DFT results

Q: What does HSE06+D3(BJ) give for Pt substituting for Nb in 2H-NbSe2 [P63/mmc] (1 in 8) (remark: doubtful: the average over energy may be far from the value at the Fermi level itself, and can even change the other way)?
A: The density of states N(E) averaged over approximately E_F ± 0.4 eV is 0.360 states/eV per atom.

Task: estimate the GGA-PBEsol result for Li3TaO4 [Pmn21].
Answer: formation energy -2.53 eV/atom

Q: What does HSE give for Sc substituting for Hf in HfPtNiZn [I-4m2] (1 in 8)?
A: The density of states N(E) averaged over approximately E_F ± 0.4 eV is 0.207 states/eV per atom.

Q: What does GGA-PBEsol give for CaPt3Si [I4mm]?
A: The density of states N(E) averaged over approximately E_F ± 0.4 eV is 0.304 states/eV per atom.

Task: estimate the GGA-PBEsol result for the (110) surface of YAuCuIn [F-43m] (7.1 Å film).
Answer: surface formation energy 1.22 J m⁻²

Q: What does GGA-PBEsol give for CaNiAl [Pbcm]?
A: The lowest q = 0 optical phonon frequency ν_opt (minus sign if imaginary) is 79.39 1/cm.

Task: estimate the PET-OMat-S (machine-learned potential) result for the (0 1 0) Ni3Si4 surface [C2/m] (film 9.0 angstroms in thickness).
Answer: surface formation energy 1.59 J m⁻²

Task: estimate the GGA-PBEsol result for Ba substituting for La (7-fold site) in La2SiO5 [P21/c] (1 in 8).
Answer: net spin magnetic moment per cell 1 μ_B and maximum local spin moment 0.252 μ_B